Q: What does harmonic transition-state theory on optB88-vdW//rev-vdW-DF2 give for the splitting of surface-bound WO2Cl2 into adsorbed WOCl2 and one oxygen adatom on the silicon-terminated (112) face of tetragonal WSi2 precovered with 7.2 hydrogen atoms per square nanometer (slab cell with a surface area of 1.24 nm²) (remark: the same calculation in rev-vdW-DF2 missed its lab check on clean surfaces' barriers; may be too fast, as any rise to the separated fragments isn't counted)?
A: The base-10 logarithm of the reaction probability per incident gas molecule at 300 °C, if not blocked by the layer is 0.0.

Q: What does harmonic transition-state theory on rev-vdW-DF2 give for SiH3N(CH3)2* dissociation to N(CH3)2* and SiH3* on the Si-terminated TaSi2(10-12) surface at a precoverage of 17.7 Ta nm⁻² (slab cell with a surface area of 1.53 nm²) (remark: this method missed its lab check on clean surfaces' barriers; the layer has a lower arrangement that the search missed; may be too fast, as any rise to the separated fragments isn't counted; further bonds break past the saddle)?
A: The log10 of the probability of reaction per surface impingement from the gas at 300 °C is 0.0.

Q: What does harmonic transition-state theory on optB88-vdW//rev-vdW-DF2 give for the reaction Ru(hfac)2(CO)2* → Ru(hfac)2(CO)* + CO* on Ru(0001) precovered with 3.8 NH per nm² (1.59 nm² cell, hfac: hexafluoroacetylacetonate) (remark: the same calculation in rev-vdW-DF2 missed its lab check on clean surfaces' barriers; any barrier to entering the layer is left out; may be too fast, as any rise to the separated fragments isn't counted)?
A: The base-10 logarithm of the reaction probability per incident gas molecule at 300 °C, if not blocked by the layer is 0.0.

Q: What does harmonic transition-state theory on rev-vdW-DF2 give for the dissociation of adsorbed MoOCl3 into adsorbed MoOCl2 and Cl on O-precovered Mo(110) (10.7 O atoms per nm²) (slab cell with a surface area of 1.12 nm²) (remark: this method missed its lab check on clean surfaces' barriers; the layer has a lower arrangement that the search missed; the layer rearranges into a higher form than its reference, and a lower one may exist; may be too fast, as any rise to the separated fragments isn't counted)?
A: The base-10 logarithm of the reaction probability per incident gas molecule at 300 °C, if not blocked by the layer is 0.0.

Task: estimate the harmonic transition-state theory on RPBE//rev-vdW-DF2 result for the dissociation of adsorbed CH3CH(CH3)OH into adsorbed CH3C(CH3)OH and H on Rh(111) with 1.9 preadsorbed Cp ligands per nm² (slab cell with a surface area of 1.57 nm²) (remark: any barrier to entering the layer is left out; may be too fast, as any rise to the separated fragments isn't counted).
Answer: base-10 logarithm of the reaction probability per incident gas molecule at 300 °C, if not blocked by the layer -14.1

Task: estimate the harmonic transition-state theory on r²SCAN+rVV10//rev-vdW-DF2 result for the Al(CH3)2Cl* → Al(CH3)Cl* + CH3* step on a mixed Al/Rh-terminated RhAl(110) slab carrying 5.9 co-adsorbed Cl per nm² (slab cell with a surface area of 1.01 nm²) (remark: the same calculation in rev-vdW-DF2 missed its lab check on clean surfaces' barriers; the barrier may be too high, as the path starts above the reactants' lowest state; the layer rearranges into a higher form than its reference, and a lower one may exist; may be too fast, as any rise to the separated fragments isn't counted).
Answer: base-10 logarithm of the reaction probability per incident gas molecule at 300 °C, if not blocked by the layer -0.7

Q: What does harmonic transition-state theory on rev-vdW-DF2 give for the reaction Ir(C2H4)2(Cp)* → Ir(C2H4)(Cp)* + C2H4* on Ir(111) precovered with 7.4 O per nm² (slab cell with a surface area of 1.61 nm²) (remark: this method missed its lab check on clean surfaces' barriers; the barrier may be far too high, as the path may not begin at the reactant's lowest pose; any barrier to entering the layer is left out; DFT didn't follow the whole path; may be too fast, as any rise to the separated fragments isn't counted)?
A: The base-10 logarithm of the reaction probability per incident gas molecule at 300 °C, if not blocked by the layer is -4.1.

Task: estimate the harmonic transition-state theory on optB88-vdW//rev-vdW-DF2 result for SiH3N(CH3)2* ⟶ N(CH3)2* + SiH3* on Co/Si-terminated CoSi(100) with a PF3 areal density of 4.3 per nm² (slab cell with a surface area of 1.17 nm²) (remark: the same calculation in rev-vdW-DF2 missed its lab check on clean surfaces' barriers; only an estimate, as no saddle converged; may be too fast, as any rise to the separated fragments isn't counted).
Answer: base-10 logarithm of the reaction probability per incident gas molecule at 300 °C, if not blocked by the layer -15.4

Task: estimate the harmonic transition-state theory on r²SCAN+rVV10//rev-vdW-DF2 result for the reaction Ti(CH3)2Cp2* → Ti(CH3)Cp2* + CH3* on Si-terminated C54-TiSi2(111) precovered with 5.5 I per nm² (1.82 nm² cell) (remark: the same calculation in rev-vdW-DF2 missed its lab check on clean surfaces' barriers; any barrier to entering the layer is left out; no saddle, and the path may rise further; may be too fast, as any rise to the separated fragments isn't counted).
Answer: base-10 logarithm of the reaction probability per incident gas molecule at 300 °C, if not blocked by the layer -1.1

Task: estimate the harmonic transition-state theory on rev-vdW-DF2 result for the reaction NiCp(NO)* → Ni(NO)* + (Cp)* on Al/Ni-terminated NiAl(110) precovered with 10.7 H per nm² (slab cell with a surface area of 0.94 nm²) (remark: this method missed its lab check on clean surfaces' barriers; the barrier may be too high, as the path starts above the reactants' lowest state; the saddle has no imaginary mode on a rigid slab; the layer rearranges into a higher form than its reference, and a lower one may exist; may be too fast, as any rise to the separated fragments isn't counted).
Answer: base-10 logarithm of the reaction probability per incident gas molecule at 300 °C, if not blocked by the layer -17.6

Task: estimate the harmonic transition-state theory on RPBE//rev-vdW-DF2 result for the splitting of surface-bound SiHCl3 into adsorbed SiCl3 and one hydrogen adatom on the silicon-terminated (112) face of tetragonal MoSi2 precovered with 16.9 fluorine atoms per square nanometer (slab cell with a surface area of 1.24 nm²) (remark: the layer has a lower arrangement that the search missed; the surface itself rearranges; the layer rearranges into a higher form than its reference, and a lower one may exist; may include a further rebuilding of the surface; further bonds break past the saddle).
Answer: base-10 logarithm of the reaction probability per incident gas molecule at 300 °C, if not blocked by the layer -42.2

Q: What does harmonic transition-state theory on rev-vdW-DF2 give for the reaction Cu(P(CH3)3)(acac)* → Cu(P(CH3)3)* + acac* on Al-terminated θ-CuAl2(001) precovered with 21.9 Cu per nm² (1.83 nm² cell, acac: acetylacetonate) (remark: this method missed its lab check on clean surfaces' barriers; the saddle has no imaginary mode on a rigid slab; the surface itself rearranges; counts from the reactant's rearranged layer; the layer is metastable; may be too fast, as any rise to the separated fragments isn't counted)?
A: The log10 of the probability of reaction per surface impingement from the gas at 300 °C is 0.0.

Task: estimate the harmonic transition-state theory on r²SCAN+rVV10//rev-vdW-DF2 result for the reaction Pt(CH3)3(Cp)* → Pt(CH3)3* + (Cp)* on Si-terminated PtSi(011) (axes b < a < c) precovered with 2.5 H per nm² (slab cell with a surface area of 1.58 nm²) (remark: the same calculation in rev-vdW-DF2 missed its lab check on clean surfaces' barriers; the path may rise further; any barrier to entering the layer is left out; only an estimate, as no saddle converged; may be too fast, as any rise to the separated fragments isn't counted).
Answer: base-10 logarithm of the reaction probability per incident gas molecule at 300 °C, if not blocked by the layer -0.1

Q: What does harmonic transition-state theory on r²SCAN+rVV10//rev-vdW-DF2 give for the reaction Ni(PF3)4* → Ni(PF3)3* + PF3* on Ni/Si-terminated NiSi(111) precovered with 13.0 Si per nm² (1.54 nm² cell) (remark: the same calculation in rev-vdW-DF2 missed its lab check on clean surfaces' barriers; the surface itself rearranges; the search may have missed a lower arrangement of the layer)?
A: The log10 of the probability of reaction per surface impingement from the gas at 300 °C is -6.5.

Q: What does harmonic transition-state theory on RPBE//rev-vdW-DF2 give for the reaction Ni(iPr-dad)2* → Ni(CH3CH(CH3)NCHCHNC(CH3)CH3)(iPr-dad)* + H* on Ni(111) (iPr-dad: 1,4-diisopropyl-1,4-diazabutadiene) (remark: the barrier may be far too high, as the path may not begin at the reactant's lowest pose)?
A: The log10 of the probability of reaction per surface impingement from the gas at 300 °C is -24.8.

Task: estimate the harmonic transition-state theory on rev-vdW-DF2 result for the reaction SiH4* → SiH3* + H* on Ru/Si-terminated CsCl-type RuSi(110) precovered with 8.2 Cl per nm² (0.97 nm² cell) (remark: this method missed its lab check on clean surfaces' barriers; the layer has a lower arrangement that the search missed; the surface itself rearranges; the layer rearranges into a higher form than its reference, and a lower one may exist; the search may have missed a lower arrangement of the layer; any barrier to entering the layer is left out).
Answer: base-10 logarithm of the reaction probability per incident gas molecule at 300 °C, if not blocked by the layer -0.8

Task: estimate the harmonic transition-state theory on r²SCAN+rVV10//rev-vdW-DF2 result for the reaction Ru(EtCp)2* → Ru(cyclo[C(CHCH3)CHCHCHCH])(EtCp)* + H* on Al-terminated RuAl(100) precovered with 13.6 H per nm² (1.61 nm² cell) (remark: the same calculation in rev-vdW-DF2 missed its lab check on clean surfaces' barriers; any barrier to entering the layer is left out; may be too fast, as any rise to the separated fragments isn't counted).
Answer: base-10 logarithm of the reaction probability per incident gas molecule at 300 °C, if not blocked by the layer -3.2

Task: estimate the harmonic transition-state theory on r²SCAN+rVV10//rev-vdW-DF2 result for I loss from SiHI3* to give SiHI2* and I* on the Si-terminated (210) facet of HfSi (axis convention b < c < a) (remark: the same calculation in rev-vdW-DF2 missed its lab check on barriers; it probably has a faster way to split; further bonds break past the saddle).
Answer: log10 of the probability of reaction per surface impingement from the gas at 300 °C 0.0

Q: What does harmonic transition-state theory on r²SCAN+rVV10//rev-vdW-DF2 give for Co(CO)3(NO)(ads) → Co(CO)3(ads) + NO(ads) on the Si-terminated (111) surface of CoSi2 at a CH3 precoverage of 5.4 nm⁻² (slab cell with a surface area of 1.12 nm²) (remark: the same calculation in rev-vdW-DF2 missed its lab check on clean surfaces' barriers; the surface itself rearranges; any barrier to entering the layer is left out; may be too fast, as any rise to the separated fragments isn't counted)?
A: The base-10 logarithm of the reaction probability per incident gas molecule at 300 °C, if not blocked by the layer is 0.0.